First-principles data

Pnma NiSi(010) ∥ TaN(0001) (WC-type, Ta-terminated) coincidence interface with Cl on an Si site, substitutional on Si (1.0 Å from the interface plane, one solute per 1.42 nm²), 5:19 commensurate cells, misorientation 7.4°, TaN strains 3.5% and -3%; r2SCAN meta-GGA (remark: not checked against measurements; an idealized interface, with no sites tried inside the TaN); E_seg relative to a substitutional site in bulk NiSi (negative if bound) -0.59 eV
NiSi (MnP-type), (110) twin boundary, Cl on Ni site, substituted for the most compressed Ni atom, one solute atom per 0.68 nm² of grain boundary; r2SCAN meta-GGA (remark: not checked against measurements; the solute relaxes over 1 Å off that site); E_seg relative to a substitutional site in bulk NiSi (negative if bound) -0.37 eV